Relaxed structures from a DFT study of these cases:
- the reaction Y(SCH3)2* + CH3SH(g) → Y(SCH3)3* + H* (on O) at a top Y atom (originally bonded to 5 O) on bare bixbyite Y2O3(111)
- the reaction Y(SCH3)3* + 3 H* (on O) → Y vacancy holding 3 H + Y(SCH3)3(g) at a top Y atom (originally bonded to 5 O) on bare bixbyite Y2O3(111)
- the reaction Y* + 3 CH3SH(g) → Y vacancy holding 3 H + Y(SCH3)3(g) at a top Y atom (originally bonded to 5 O) on bare bixbyite Y2O3(111)
- the etch reaction 1/2 Y2O3(s) + 3 CH3SH(g) → Y(SCH3)3(g) + 1.5 H2O(g) of bulk Y2O3 (Ia-3)
- a top Y atom (originally bonded to 5 O) carrying 2 SCH3 (the surface has 2 H on its O atoms) on bare bixbyite Y2O3(111)
- a top Y atom (originally bonded to 5 O) carrying 3 SCH3 (the surface has 3 H on its O atoms) on bare bixbyite Y2O3(111)

They can include metastable forms and reference structures, such as a clean host or a free molecule. Learned potentials proposed many of the starting structures, and made any amorphous part.

A slab (3 C, 12 H, 72 O, 3 S and 48 Y atoms), relaxed in r2SCAN+rVV10 with the first 40 atoms held:
138
Lattice="14.9658 0 0 -7.4829 12.9608 0 0 0 27.5" pbc="T T F"
O -0.028 6.558 6
O -1.793 9.699 6
O 1.81 9.658 6
O 3.585 6.307 6.317
O -3.818 6.697 6.316
O 0.222 12.912 6.317
O 9.199 3.11 6.449
O 7.665 6.412 6.45
O 10.955 0.029 6.457
O 5.573 3.434 6.451
O 2.027 3.454 6.459
O 9.457 9.473 6.458
Y -0.003 8.639 6.75
Y 7.278 2.026 6.811
Y 9.565 5.29 6.811
Y 5.596 5.64 6.811
Y -1.866 5.791 6.893
Y 3.394 8.45 6.894
Y -1.538 11.675 6.894
Y 11.103 2.109 7.04
Y 3.754 2.286 7.041
Y 1.62 5.534 7.039
Y 7.582 8.562 7.041
Y -3.504 8.785 7.039
Y 1.873 11.597 7.039
Y 0.318 2.337 7.259
Y -5.621 11.512 7.259
Y 5.294 12.068 7.259
O 1.976 0.774 7.368
O 13.301 1.325 7.368
O 7.161 10.857 7.368
O 5.379 0.816 7.641
O 11.563 4.25 7.64
O 5.496 7.889 7.642
O -0.355 4.382 7.806
O 3.86 10.463 7.805
O -3.515 11.071 7.805
O -1.696 7.598 8.076
O 1.743 7.694 8.076
O -0.058 10.624 8.076
O 7.564 2.292 9.001
O 5.68 5.28 8.971
O 9.188 5.376 8.999
O 10.977 1.931 9.24
O 3.619 2.488 9.205
O 7.809 8.55 9.211
O 2.016 5.116 9.346
O -4.063 8.648 9.34
O 0.26 2.097 9.442
O -5.813 11.676 9.423
O 2.048 12.105 9.366
O 5.52 12.161 9.464
Y 2.134 0.881 9.808
Y 5.61 1.321 9.845
Y 5.844 7.459 9.794
Y 13.097 1.4 9.865
Y 10.975 4.208 9.872
Y 7.206 10.651 9.867
Y 0.02 4.31 9.977
Y -3.726 10.802 9.996
Y 3.739 10.796 10.026
Y 7.466 4.302 10.066
Y 9.093 1.128 10.224
Y 3.97 4.47 10.198
Y 1.841 7.236 10.174
Y 9.401 7.287 10.207
Y -2.116 7.751 10.183
Y 0.244 10.832 10.224
O -0.224 6.473 10.553
O 2.019 9.423 10.637
O -1.765 9.927 10.608
O 4.02 0.033 10.675
O -2.019 3.539 10.69
O 5.463 9.448 10.696
O 3.959 6.724 10.826
O -0.32 12.902 10.755
O 11.336 6.215 10.866
O 5.696 3.288 11.028
O 7.302 6.337 11.12
O 9.249 3.442 11.247
O 1.633 1.108 11.966
O 7.559 10.958 11.982
O 13.163 1.043 12.061
O -4.085 10.645 12.126
O 0.322 4.159 12.249
O 9.6 0.755 12.321
O 9.447 7.722 12.34
O 3.672 11.123 12.261
O 3.422 4.371 12.43
O -1.727 7.821 12.45
O 0.236 10.551 12.627
Y -0.261 6.291 12.742
O 1.701 7.3 12.701
Y 2.187 9.568 12.824
Y -1.657 3.232 12.872
Y -2.125 9.955 12.949
O 7.104 1.927 12.959
Y 3.76 6.566 12.964
Y 5.676 9.993 12.991
Y -0.104 12.735 13.021
Y -3.981 12.803 12.955
Y 1.938 2.873 13.118
Y 5.396 3.212 13.25
Y 7.654 6.831 13.209
Y -3.572 6.862 13.172
Y 7.522 12.811 13.152
Y 11.545 0.063 13.28
Y 9.066 2.64 13.333
Y -5.611 9.808 13.449
O -2.007 5.248 13.599
O 4.062 8.584 13.557
O -2.038 12.065 13.596
O 3.778 1.923 13.756
O 5.713 5.588 13.81
O 7.316 8.76 13.842
O 11.423 2.387 13.971
O -3.699 8.824 14.133
O 5.749 11.917 14.058
O -5.674 11.95 14.057
O 0.014 2.124 14.246
S 9.513 5.24 14.487
H 5.922 5.302 14.723
H 11.391 2.691 14.884
S 1.836 12.959 15.058
H -0.122 2.006 15.19
H 6.122 1.149 15.541
S 6.992 3.438 15.635
C 6.18 1.937 16.296
C 9.828 5.294 16.283
H 10.852 4.969 16.464
H 5.167 2.16 16.627
H 9.708 6.315 16.639
H 9.114 4.633 16.771
C 1.641 12.736 16.855
H 6.75 1.564 17.146
H 0.717 12.202 17.066
H 2.483 12.171 17.25
H 9.087 0.751 17.337

A slab (3 C, 12 H, 72 O, 3 S and 48 Y atoms), relaxed in r2SCAN+rVV10 with the first 40 atoms held:
138
Lattice="14.9658 0 0 -7.4829 12.9608 0 0 0 27.5" pbc="T T F"
O -0.028 6.558 6
O -1.793 9.699 6
O 1.81 9.658 6
O 3.585 6.307 6.317
O -3.818 6.697 6.316
O 0.222 12.912 6.317
O 9.199 3.11 6.449
O 7.665 6.412 6.45
O 10.955 0.029 6.457
O 5.573 3.434 6.451
O 2.027 3.454 6.459
O 9.457 9.473 6.458
Y -0.003 8.639 6.75
Y 7.278 2.026 6.811
Y 9.565 5.29 6.811
Y 5.596 5.64 6.811
Y -1.866 5.791 6.893
Y 3.394 8.45 6.894
Y -1.538 11.675 6.894
Y 11.103 2.109 7.04
Y 3.754 2.286 7.041
Y 1.62 5.534 7.039
Y 7.582 8.562 7.041
Y -3.504 8.785 7.039
Y 1.873 11.597 7.039
Y 0.318 2.337 7.259
Y -5.621 11.512 7.259
Y 5.294 12.068 7.259
O 1.976 0.774 7.368
O 13.301 1.325 7.368
O 7.161 10.857 7.368
O 5.379 0.816 7.641
O 11.563 4.25 7.64
O 5.496 7.889 7.642
O -0.355 4.382 7.806
O 3.86 10.463 7.805
O -3.515 11.071 7.805
O -1.696 7.598 8.076
O 1.743 7.694 8.076
O -0.058 10.624 8.076
O 7.565 2.291 9.002
O 5.679 5.279 8.971
O 9.188 5.377 8.999
O 10.977 1.931 9.241
O 3.62 2.488 9.207
O 7.81 8.549 9.211
O 2.016 5.116 9.347
O -4.063 8.647 9.34
O 0.26 2.097 9.442
O -5.813 11.676 9.423
O 2.048 12.105 9.367
O 5.52 12.161 9.464
Y 2.134 0.882 9.809
Y 5.61 1.32 9.847
Y 5.845 7.459 9.795
Y 13.097 1.4 9.867
Y 10.976 4.208 9.871
Y 7.206 10.652 9.867
Y 0.018 4.309 9.978
Y -3.727 10.802 9.996
Y 3.738 10.793 10.025
Y 7.464 4.303 10.062
Y 9.092 1.128 10.226
Y 3.969 4.471 10.2
Y 1.841 7.237 10.175
Y 9.401 7.287 10.207
Y -2.115 7.751 10.182
Y 0.244 10.831 10.224
O -0.224 6.471 10.554
O 2.019 9.424 10.639
O -1.766 9.927 10.605
O 4.02 0.033 10.674
O -2.021 3.539 10.694
O 5.466 9.447 10.695
O 3.959 6.725 10.826
O -0.319 12.901 10.756
O 11.337 6.215 10.866
O 5.697 3.289 11.031
O 7.301 6.335 11.122
O 9.249 3.443 11.244
O 1.634 1.109 11.965
O 7.559 10.96 11.981
O 13.164 1.046 12.064
O -4.086 10.647 12.126
O 9.595 0.758 12.329
O 0.318 4.158 12.251
O 9.447 7.722 12.34
O 3.678 11.123 12.253
O 3.422 4.374 12.431
O -1.725 7.821 12.449
O 0.23 10.546 12.621
Y -0.26 6.29 12.741
O 1.701 7.303 12.702
Y 2.186 9.576 12.829
Y -1.663 3.232 12.878
Y -2.123 9.956 12.947
O 7.105 1.92 12.956
Y 3.759 6.569 12.965
Y 5.676 9.992 12.988
Y -0.098 12.731 13.023
Y -3.98 12.805 12.954
Y 1.938 2.874 13.117
Y 7.655 6.832 13.211
Y -3.569 6.864 13.17
Y 7.522 12.81 13.153
Y 11.544 0.055 13.28
Y 9.064 2.652 13.323
Y 5.401 3.212 13.252
Y -5.608 9.809 13.452
O -2.008 5.249 13.602
O 4.061 8.587 13.559
O -2.038 12.066 13.595
O 3.778 1.925 13.756
O 5.714 5.588 13.815
O 7.316 8.761 13.84
O 11.41 2.377 13.983
O -3.697 8.826 14.133
O 5.751 11.915 14.058
O -5.672 11.953 14.059
O 0.014 2.128 14.248
S 9.522 5.247 14.481
H 5.928 5.308 14.729
H 11.384 2.658 14.904
S 1.86 12.839 15.051
H -0.114 2.008 15.193
H 6.028 1.179 15.463
S 7.035 3.418 15.613
C 6.27 1.887 16.262
C 9.912 5.221 16.261
H 10.921 4.827 16.387
H 9.874 6.234 16.656
H 5.35 2.123 16.796
H 9.179 4.589 16.76
C 1.725 12.42 16.819
H 6.964 1.406 16.951
H 0.765 11.944 17.014
H 2.529 11.74 17.096
H 9.284 0.364 17.419

A slab (3 C, 12 H, 72 O, 3 S and 48 Y atoms), relaxed in r2SCAN+rVV10 with the first 40 atoms held:
138
Lattice="14.9658 0 0 -7.4829 12.9608 0 0 0 27.5" pbc="T T F"
O -0.028 6.558 6
O -1.793 9.699 6
O 1.81 9.658 6
O 3.585 6.307 6.317
O -3.818 6.697 6.316
O 0.222 12.912 6.317
O 9.199 3.11 6.449
O 7.665 6.412 6.45
O 10.955 0.029 6.457
O 5.573 3.434 6.451
O 2.027 3.454 6.459
O 9.457 9.473 6.458
Y -0.003 8.639 6.75
Y 7.278 2.026 6.811
Y 9.565 5.29 6.811
Y 5.596 5.64 6.811
Y -1.866 5.791 6.893
Y 3.394 8.45 6.894
Y -1.538 11.675 6.894
Y 11.103 2.109 7.04
Y 3.754 2.286 7.041
Y 1.62 5.534 7.039
Y 7.582 8.562 7.041
Y -3.504 8.785 7.039
Y 1.873 11.597 7.039
Y 0.318 2.337 7.259
Y -5.621 11.512 7.259
Y 5.294 12.068 7.259
O 1.976 0.774 7.368
O 13.301 1.325 7.368
O 7.161 10.857 7.368
O 5.379 0.816 7.641
O 11.563 4.25 7.64
O 5.496 7.889 7.642
O -0.355 4.382 7.806
O 3.86 10.463 7.805
O -3.515 11.071 7.805
O -1.696 7.598 8.076
O 1.743 7.694 8.076
O -0.058 10.624 8.076
O 7.575 2.28 9.008
O 5.68 5.278 8.962
O 9.202 5.368 8.983
O 10.976 1.931 9.242
O 3.614 2.49 9.202
O 7.817 8.567 9.196
O -4.053 8.643 9.336
O 0.251 2.104 9.447
O 1.999 5.118 9.35
O -5.813 11.682 9.423
O 2.052 12.113 9.375
O 5.524 12.165 9.462
Y 2.139 0.888 9.81
Y 13.088 1.39 9.835
Y 5.851 7.455 9.791
Y 5.614 1.33 9.863
Y 10.968 4.212 9.859
Y 7.207 10.649 9.86
Y 0.026 4.315 9.98
Y 7.453 4.31 10.049
Y -3.732 10.801 9.995
Y 3.733 10.775 10.025
Y 9.087 1.121 10.248
Y 3.962 4.477 10.203
Y 1.864 7.259 10.189
Y 9.384 7.286 10.186
Y -2.121 7.744 10.182
Y 0.246 10.825 10.233
O -0.217 6.476 10.582
O -1.778 9.901 10.609
O 4.018 0.038 10.676
O -2.028 3.529 10.715
O 2.022 9.431 10.651
O 5.477 9.448 10.691
O 3.963 6.732 10.803
O -0.314 12.897 10.77
O 11.336 6.205 10.893
O 5.686 3.301 11.02
O 7.374 6.356 11.038
O 9.266 3.465 11.222
O 1.627 1.131 11.966
O 7.584 10.943 11.982
O 13.15 1.037 12.061
O -4.084 10.664 12.125
O 3.692 11.134 12.225
O 0.233 4.169 12.31
O 9.426 7.773 12.303
O 9.579 0.772 12.395
O 3.333 4.385 12.392
O -1.754 7.777 12.499
O 0.188 10.552 12.554
Y -0.206 6.327 12.74
O 1.676 7.315 12.715
Y -1.654 3.093 12.831
O 7.116 1.942 12.88
Y 2.186 9.608 12.896
Y -2.117 9.976 12.927
Y 3.853 6.542 12.973
Y 5.678 9.965 12.986
Y -0.088 12.738 13.035
Y -3.967 12.83 12.959
Y 1.955 2.882 13.141
Y -3.695 6.984 13.149
Y 7.533 12.799 13.139
Y 7.577 6.74 13.187
Y 11.52 0.003 13.308
Y 9.041 2.717 13.283
Y 5.447 3.327 13.269
Y -5.668 9.829 13.408
O 5.751 5.558 13.49
O 4.052 8.595 13.545
O -2.034 12.068 13.587
O 3.799 1.966 13.755
O -2.04 5.211 13.848
O 7.299 8.717 13.815
O 11.394 2.367 14.022
O 5.767 11.907 14.048
O -3.74 8.86 14.133
O -5.673 11.973 14.053
O -0.012 2.101 14.25
S 9.598 5.28 14.573
H -2.397 5.087 14.734
H 11.33 2.7 14.924
S 1.983 11.87 14.929
H 5.896 1.118 15.228
H -0.149 1.923 15.185
S 7.33 3.091 15.617
H 7.678 5.972 15.922
H 7.444 0.676 15.983
C 6.648 1.426 15.958
C 8.76 5.937 16.067
H 9.152 6.93 16.284
C 1.966 11.574 16.725
H 6.168 1.434 16.937
H 8.942 5.254 16.892
H 1.103 10.967 16.99
H 2.879 11.057 17.016
H 1.905 12.524 17.251

A slab (3 C, 12 H, 72 O, 3 S and 48 Y atoms), relaxed in r2SCAN+rVV10 with the first 40 atoms held:
138
Lattice="14.9658 0 0 -7.4829 12.9608 0 0 0 27.5" pbc="T T F"
O -0.028 6.558 6
O -1.793 9.699 6
O 1.81 9.658 6
O 3.585 6.307 6.317
O -3.818 6.697 6.316
O 0.222 12.912 6.317
O 9.199 3.11 6.449
O 7.665 6.412 6.45
O 10.955 0.029 6.457
O 5.573 3.434 6.451
O 2.027 3.454 6.459
O 9.457 9.473 6.458
Y -0.003 8.639 6.75
Y 7.278 2.026 6.811
Y 9.565 5.29 6.811
Y 5.596 5.64 6.811
Y -1.866 5.791 6.893
Y 3.394 8.45 6.894
Y -1.538 11.675 6.894
Y 11.103 2.109 7.04
Y 3.754 2.286 7.041
Y 1.62 5.534 7.039
Y 7.582 8.562 7.041
Y -3.504 8.785 7.039
Y 1.873 11.597 7.039
Y 0.318 2.337 7.259
Y -5.621 11.512 7.259
Y 5.294 12.068 7.259
O 1.976 0.774 7.368
O 13.301 1.325 7.368
O 7.161 10.857 7.368
O 5.379 0.816 7.641
O 11.563 4.25 7.64
O 5.496 7.889 7.642
O -0.355 4.382 7.806
O 3.86 10.463 7.805
O -3.515 11.071 7.805
O -1.696 7.598 8.076
O 1.743 7.694 8.076
O -0.058 10.624 8.076
O 7.577 2.277 9
O 5.686 5.273 8.959
O 9.207 5.381 8.989
O 10.989 1.934 9.24
O 3.61 2.478 9.204
O 7.824 8.556 9.201
O 1.997 5.134 9.341
O -4.063 8.642 9.35
O -5.813 11.671 9.425
O 2.046 12.13 9.374
O 0.254 2.098 9.453
O 5.524 12.155 9.461
Y 2.131 0.881 9.813
Y 5.847 7.444 9.783
Y 7.197 10.645 9.836
Y 5.62 1.304 9.858
Y 13.083 1.384 9.9
Y 10.992 4.202 9.851
Y 0.019 4.318 9.975
Y 7.473 4.301 10.037
Y -3.75 10.797 9.999
Y 3.725 10.761 10.001
Y 3.948 4.481 10.164
Y 1.835 7.276 10.201
Y 9.383 7.278 10.226
Y -2.128 7.764 10.179
Y 0.257 10.905 10.249
Y 9.108 1.15 10.258
O -0.251 6.493 10.576
O 1.983 9.455 10.649
O -1.758 9.94 10.585
O 4.017 0.011 10.692
O -2.01 3.532 10.692
O 5.481 9.435 10.657
O 3.951 6.735 10.803
O 7.205 0.03 10.878
O 11.336 6.202 10.897
O 5.694 3.268 10.991
O 7.36 6.344 11.051
O 9.279 3.461 11.202
O 1.608 1.08 11.962
O 7.602 10.918 11.973
O 13.068 1.034 12.12
O -4.047 10.578 12.162
O 3.733 11.073 12.169
O 0.31 4.182 12.268
O 3.35 4.357 12.341
O 9.632 0.83 12.394
O 9.461 7.704 12.381
O -1.832 7.836 12.516
O 0.176 10.595 12.568
Y -0.277 6.311 12.741
O 1.658 7.323 12.726
Y -1.998 10.041 12.848
Y -1.595 3.204 12.867
Y 2.185 9.639 12.913
Y 5.659 9.931 12.941
Y 3.794 6.537 12.97
Y -3.956 12.803 12.983
Y 1.94 2.854 13.102
Y -3.609 6.749 13.126
O 7.136 2.118 13.172
Y 5.356 3.339 13.16
Y 7.513 6.733 13.196
Y 0.048 12.793 13.242
Y 7.477 12.812 13.162
Y 9.128 2.729 13.319
Y 9.186 9.843 13.316
Y 3.948 12.81 13.37
O 4.049 8.575 13.541
O -2.069 5.225 13.551
O 5.697 5.519 13.58
O -1.983 12.096 13.589
O 3.784 1.943 13.724
O 7.279 8.716 13.807
O 5.757 11.821 14.039
O -5.696 11.93 14.036
O 0.065 2.088 14.23
O -3.745 8.823 14.348
O 2.148 11.558 14.335
S 9.344 5.258 14.626
S 11.588 2.272 14.766
H -0.238 2.004 15.138
H -3.645 8.877 15.302
H 2.014 11.636 15.283
S 8.169 1.328 15.635
H 11.699 4.209 16.161
C 11.475 3.159 16.342
C 8.664 5.196 16.325
H 7.866 5.928 16.432
H 8.276 4.193 16.502
H 10.249 0.425 16.572
H 10.467 3.052 16.737
C 9.225 0.577 16.921
H 12.19 2.735 17.045
H 9.46 5.422 17.031
H 1.325 12.581 17.241
H 9.261 1.222 17.8

A slab (3 C, 12 H, 72 O, 3 S and 48 Y atoms), relaxed in r2SCAN+rVV10 with the first 40 atoms held:
138
Lattice="14.9658 0 0 -7.4829 12.9608 0 0 0 27.5" pbc="T T F"
O -0.028 6.558 6
O -1.793 9.699 6
O 1.81 9.658 6
O 3.585 6.307 6.317
O -3.818 6.697 6.316
O 0.222 12.912 6.317
O 9.199 3.11 6.449
O 7.665 6.412 6.45
O 10.955 0.029 6.457
O 5.573 3.434 6.451
O 2.027 3.454 6.459
O 9.457 9.473 6.458
Y -0.003 8.639 6.75
Y 7.278 2.026 6.811
Y 9.565 5.29 6.811
Y 5.596 5.64 6.811
Y -1.866 5.791 6.893
Y 3.394 8.45 6.894
Y -1.538 11.675 6.894
Y 11.103 2.109 7.04
Y 3.754 2.286 7.041
Y 1.62 5.534 7.039
Y 7.582 8.562 7.041
Y -3.504 8.785 7.039
Y 1.873 11.597 7.039
Y 0.318 2.337 7.259
Y -5.621 11.512 7.259
Y 5.294 12.068 7.259
O 1.976 0.774 7.368
O 13.301 1.325 7.368
O 7.161 10.857 7.368
O 5.379 0.816 7.641
O 11.563 4.25 7.64
O 5.496 7.889 7.642
O -0.355 4.382 7.806
O 3.86 10.463 7.805
O -3.515 11.071 7.805
O -1.696 7.598 8.076
O 1.743 7.694 8.076
O -0.058 10.624 8.076
O 7.56 2.297 8.994
O 5.672 5.282 8.973
O 9.21 5.382 8.996
O 10.976 1.931 9.232
O 3.621 2.481 9.206
O 7.815 8.567 9.214
O 2.007 5.117 9.347
O -4.057 8.643 9.345
O -5.807 11.672 9.43
O 2.043 12.116 9.36
O 0.268 2.092 9.451
O 5.516 12.155 9.457
Y 2.141 0.889 9.81
Y 5.612 1.335 9.841
Y 5.845 7.452 9.802
Y 13.093 1.4 9.868
Y 10.991 4.193 9.868
Y 7.197 10.66 9.87
Y 0.005 4.313 9.98
Y -3.736 10.789 9.979
Y 3.734 10.797 10.023
Y 7.466 4.317 10.053
Y 9.094 1.148 10.218
Y 3.952 4.466 10.221
Y 1.84 7.234 10.185
Y 9.382 7.282 10.229
Y -2.119 7.756 10.176
Y 0.265 10.867 10.212
O -0.252 6.491 10.555
O 2 9.432 10.63
O -1.75 9.937 10.606
O 4.032 -0.001 10.668
O -2.01 3.522 10.689
O 5.456 9.456 10.691
O 3.95 6.714 10.823
O -0.322 12.929 10.763
O 11.344 6.206 10.886
O 5.698 3.294 11.015
O 7.378 6.361 11.066
O 9.262 3.443 11.223
O 13.109 0.994 12.035
O 1.749 1.096 11.987
O 7.581 10.948 12.001
O -4.066 10.578 12.146
O 0.342 4.211 12.224
O 9.57 0.766 12.315
O 3.639 11.119 12.252
O 9.475 7.721 12.388
O 3.395 4.301 12.462
O -1.792 7.843 12.496
O 0.207 10.593 12.628
Y -0.268 6.292 12.735
O 1.67 7.314 12.679
Y 2.166 9.55 12.822
Y -1.605 3.157 12.934
Y -2.017 10.012 12.866
Y -4.027 12.724 12.896
O 7.103 2.011 12.976
Y 3.807 6.536 12.985
Y 5.626 9.995 12.981
Y -0.112 12.823 13.029
Y -3.574 6.739 13.102
Y 1.789 2.867 13.174
Y 5.446 3.431 13.246
Y 7.562 6.756 13.234
Y 11.51 0.053 13.282
Y 9.091 2.681 13.318
Y 9.144 9.859 13.304
Y 7.467 12.926 13.265
O 5.729 5.601 13.498
O -2.019 5.239 13.585
O 4.021 8.594 13.558
O -2.063 12.099 13.579
O 7.251 8.736 13.803
O 3.783 1.911 14.022
O -0.026 2.09 14.033
O 11.398 2.373 13.976
O -5.689 11.926 14.047
O 5.715 11.905 14.056
O -3.702 8.847 14.32
S 9.526 5.268 14.525
H 4.141 1.652 14.882
H 11.426 2.543 14.924
S 9.282 0.025 15.066
H -3.607 8.889 15.275
S 6.909 3.075 15.595
H 11.052 4.592 16.242
C 9.974 4.752 16.212
H 7.041 5.401 16.302
H 9.432 3.837 16.454
C 6.72 4.463 16.762
C 1.456 12.889 16.849
H 9.7 5.531 16.919
H 8.285 0.76 17.112
H 5.678 4.568 17.061
H 0.961 11.949 17.087
H 2.387 12.953 17.408
H 7.313 4.294 17.662

A slab (3 C, 12 H, 72 O, 3 S and 48 Y atoms), relaxed in r2SCAN+rVV10 with the first 40 atoms held:
138
Lattice="14.9658 0 0 -7.4829 12.9608 0 0 0 27.5" pbc="T T F"
O -0.028 6.558 6
O -1.793 9.699 6
O 1.81 9.658 6
O 3.585 6.307 6.317
O -3.818 6.697 6.316
O 0.222 12.912 6.317
O 9.199 3.11 6.449
O 7.665 6.412 6.45
O 10.955 0.029 6.457
O 5.573 3.434 6.451
O 2.027 3.454 6.459
O 9.457 9.473 6.458
Y -0.003 8.639 6.75
Y 7.278 2.026 6.811
Y 9.565 5.29 6.811
Y 5.596 5.64 6.811
Y -1.866 5.791 6.893
Y 3.394 8.45 6.894
Y -1.538 11.675 6.894
Y 11.103 2.109 7.04
Y 3.754 2.286 7.041
Y 1.62 5.534 7.039
Y 7.582 8.562 7.041
Y -3.504 8.785 7.039
Y 1.873 11.597 7.039
Y 0.318 2.337 7.259
Y -5.621 11.512 7.259
Y 5.294 12.068 7.259
O 1.976 0.774 7.368
O 13.301 1.325 7.368
O 7.161 10.857 7.368
O 5.379 0.816 7.641
O 11.563 4.25 7.64
O 5.496 7.889 7.642
O -0.355 4.382 7.806
O 3.86 10.463 7.805
O -3.515 11.071 7.805
O -1.696 7.598 8.076
O 1.743 7.694 8.076
O -0.058 10.624 8.076
O 7.597 2.26 9.01
O 5.693 5.259 8.963
O 9.213 5.399 8.991
O 10.964 1.945 9.24
O 3.665 2.464 9.219
O 7.81 8.553 9.223
O 2.012 5.125 9.318
O 0.257 2.078 9.447
O -4.06 8.63 9.369
O -5.809 11.678 9.435
O 2.026 12.166 9.385
O 5.521 12.153 9.449
Y 5.607 1.294 9.847
Y 11.041 4.229 9.819
Y 5.805 7.451 9.816
Y 2.13 0.893 9.882
Y 13.087 1.387 9.879
Y 7.202 10.656 9.866
Y 0.014 4.315 9.981
Y 7.467 4.339 9.993
Y -3.757 10.785 10.002
Y 3.731 10.782 9.989
Y 3.927 4.493 10.15
Y 1.828 7.275 10.213
Y -2.084 7.734 10.204
Y 0.253 10.881 10.217
Y 9.111 1.172 10.264
Y 9.379 7.286 10.263
O -0.246 6.458 10.598
O 1.98 9.496 10.586
O -1.758 9.927 10.595
O -2.021 3.504 10.665
O 5.456 9.452 10.668
O -3.429 12.958 10.701
O 3.926 6.707 10.845
O 11.345 6.206 10.903
O 7.232 0.042 10.961
O 5.835 3.196 11.097
O 7.326 6.327 11.076
O 9.29 3.521 11.193
O 1.681 1.06 12.017
O 7.583 10.921 12.001
O 12.962 0.993 12.071
O 0.295 4.136 12.168
O 3.374 4.286 12.244
O -4.067 10.571 12.164
O 3.682 11.119 12.162
O 9.434 7.641 12.44
O 9.487 1.005 12.537
O 1.612 7.462 12.535
O 0.165 10.545 12.548
O -1.762 7.803 12.556
Y -0.165 6.2 12.842
Y -1.543 3.105 12.9
Y 2.186 9.612 12.851
Y -2.05 9.997 12.856
Y 5.63 9.949 12.951
Y -3.991 12.846 13.004
Y 5.175 3.439 13.14
Y 3.565 6.461 13.104
Y -3.547 6.738 13.127
Y 9.408 3.009 13.232
Y 7.418 6.752 13.233
Y 0.084 12.597 13.163
Y 1.815 2.959 13.309
Y 9.151 9.86 13.312
Y 7.496 12.919 13.277
Y 3.978 12.847 13.354
O 4.003 8.551 13.539
O -2.075 5.166 13.552
O -1.953 12.084 13.594
O 5.59 5.537 13.654
O 3.763 1.972 13.817
O 7.234 8.733 13.815
O -0.04 2.056 14.059
O 5.704 11.84 14.058
O -5.684 11.916 14.073
O 1.781 5.25 14.341
O -3.711 8.839 14.334
O 2.019 11.675 14.34
S 7.275 2.101 14.58
S 9.364 5.421 14.704
S 11.392 2.251 14.885
H 1.681 5.339 15.293
H -3.624 8.887 15.29
H 2.015 11.616 15.299
H 6.156 3.841 15.847
H 12.379 4.249 15.777
H 5.318 2.258 15.953
C 6.285 2.762 15.963
H -1.578 2.808 16.084
C 12.372 3.205 16.089
H 9.358 3.723 16.436
C 9.208 4.801 16.414
H 8.219 5.048 16.791
H 6.804 2.565 16.898
H 9.964 5.287 17.027
H 11.923 3.087 17.073

A molecule (3 C, 9 H, 3 S and 1 Y atoms), relaxed in r2SCAN+rVV10:
16
pbc="F F F"
Y 0.007 0.004 0.009
S -2.033 -0.107 1.515
C -1.638 -1.843 1.946
H -0.727 -2.214 1.456
H -1.49 -1.925 3.02
H -2.46 -2.488 1.642
S 0.53 2.136 -1.263
C -0.935 2.951 -0.527
H -1.492 2.301 0.163
H -0.62 3.829 0.033
H -1.619 3.251 -1.318
S 1.493 -2.035 -0.267
C 2.573 -1.109 -1.42
H 3.584 -1.072 -1.019
H 2.244 -0.073 -1.584
H 2.583 -1.607 -2.387

A molecule (3 C, 9 H, 3 S and 1 Y atoms), relaxed in r2SCAN+rVV10:
16
pbc="F F F"
Y -0.684 -0.038 -0.832
S -0.539 0.368 1.685
C 0.007 -1.28 2.27
H -0.676 -1.618 3.046
H 0.016 -2.024 1.472
H 1.007 -1.197 2.69
S -0.935 1.915 -2.414
C -1.423 2.877 -0.936
H -1.468 2.283 -0.006
H -2.414 3.3 -1.087
H -0.708 3.677 -0.757
S 0.134 -2.26 -1.744
C 1.662 -1.612 -0.982
H 1.564 -0.636 -0.449
H 2.029 -2.294 -0.216
H 2.428 -1.462 -1.74
